First-principles data

LAK on r2SCAN geometries gives an O atom (bonded to 2 In, 1 Ga and 1 Zn at 1.88 to 2.32 Å) in amorphous InGaZnO4 (cooled at 3 K/ps) (defect-free, quenched sample 5) (remark: such values missed their lab check; a learned potential made the glass; the sign means little, as η is near 1) a ¹⁷O QCC (C_Q) of -3.39 MHz.